DFT results

## 6H-silicon carbide
GGA-PBE results
CBM effective mass: 0.50 m_0
measured: electron mass = 0.69 m_e (6H)

## MoN2Sr in P4/nmm, no. 129, at 20 gigapascals
GGA-PBEsol results
remark: doubtful
highest spin magnetic moment among all atomic sites: 0.498 μB

## ordered Ga0.75Al0.25As in Amm2, no. 38, sheared by +4.5% between the [100] and [010] axes
GGA-PBEsol results
theoretical bandgap energy: 0.5 eV
measured: Ga0.75Al0.25As (alloy, F-43m): band gap = 1.81 eV (film, 300 K, direct, reflectivity)

## wurtzite BeO in P63mc, +3% uniaxial strain along [11-20]
GGA-PBEsol results
strain averaged over the two transverse directions: -0.617 %